When rhombohedral LaAuPd$_2$ (R3m, No. 160) (fixed LaAuCu$_2$ cell) is calculated with SevenNet-0 (machine-learned potential), the minimum optical phonon frequency ω$_{min}$ at the Γ point (imaginary modes negative) is 48.74 cm⁻¹.